First-principles data

beta-Si$_{3}$N$_{4}$, P incorporated on the N sublattice, N site type: 3 × Si at mean 1.74 Å, spin polarization 1 μB at q = -1 and 0 μB at q = -2, metastable minimum used for q = -1; HSE06 hybrid DFT (remark: one charge is never the lowest (negative U)); total mass-weighted distortion ΔQ (-1/-2): 2.15 amu^½ Å; maximum atomic displacement between charge states -1 and -2: 0.35 Å
4H-SiC (P6$_{3}$mc), Be incorporated on the C sublattice, at the k site of C, total magnetic moment 3 μ_B for q = +1 and 2 μ_B for q = 0; HSE06 hybrid DFT (remark: one charge is never the lowest (negative U); the same atoms are lower as another defect; the spin is unsure); total mass-weighted distortion ΔQ (+1/0): 1.10 amu^½ Å; maximum atomic displacement between charge states +1 and 0: 0.12 Å
monoclinic HfO$_{2}$ (P2$_{1}$/c), defect pair of an O monovacancy and La incorporated on the Hf sublattice, at the O site with 3 Hf neighbors (average distance 2.08 Å), spin moment 1 μB in the 0 charge state and 0 μB in the -1 charge state; r2SCAN meta-GGA; total mass-weighted distortion ΔQ (0/-1): 2.72 amu^½ Å; maximum atomic displacement between charge states 0 and -1: 0.15 Å